Calculated properties

[r2SCAN+rVV10] Sr2Sn2N (P2_1/m): enthalpy of formation = -0.7 eV per atom